Computed values

* BeZn$_2$CdSeTe$_3$ [Pm, #6]: HSE (remark: doubtful: it includes the strain energy of another functional's geometry) energy of mixing from BeZn3SeTe3 and BeCd3SeTe3 in the Amm2 structure 12.64 meV/atom